When Cl on S's site in 2H-WS2 (P63/mmc) is calculated with HSE06, the transition level ε(+1/0) measured from the VBM is 1.12 eV and the donor ionization energy (+1/0) is 0.39 eV. When a Ga-vacancy complex (Va_Ge–Ga_Ge) in diamond-cubic Ge (Fd-3m) is calculated with HSE06, the acceptor ionization energy (0/-1) is 0.15 eV, the transition level ε(0/-1) measured down from the CBM is 0.60 eV, the transition level ε(-1/-2) measured from the VBM is 0.37 eV, the transition level ε(-1/-2) measured down from the CBM is 0.38 eV, the transition level ε(-2/-3) measured from the VBM is 0.58 eV and the transition level ε(-2/-3) measured down from the CBM is 0.17 eV. When N on O's site in scheelite-type YVO4 (I41/a) is calculated with r2SCAN with HSE06 band edges (remark: further charges may be stable), the transition level ε(+3/+2) measured from the VBM is 1.14 eV, the transition level ε(+3/+2) measured down from the CBM is 3.26 eV, the transition level ε(+2/+1) measured from the VBM is 1.57 eV, the transition level ε(+2/+1) measured down from the CBM is 2.82 eV, the transition level ε(+1/0) measured from the VBM is 1.75 eV and the donor ionization energy (+1/0) is 2.65 eV. When N on S's site in CaLaGa3S7 (P21) (site 2a at 0.3 0.62 0.73) is calculated with r2SCAN with HSE06 band edges (remark: further charges may be stable), the acceptor ionization energy (0/-1) is 0.61 eV and the transition level ε(0/-1) measured down from the CBM is 2.73 eV.